low-density a-InGaZnO₄ (ρ = 4.75 g/cm³), Zn atom (bonded to 4 O; 2.75 Å from the defect) at interstitial H (charge -1; as H on metal; nearest metals Ga at 1.6 Å, In at 2.6 Å, Zn at 2.7 Å, In at 3.4 Å and Ga at 3.6 Å)
functional: HSE06 on r2SCAN geometries
remark: such values missed their lab check; a learned potential made the glass; usually not the lowest form at this charge
⁶⁷Zn NMR quadrupolar coupling parameter C_Q: -11.8 MHz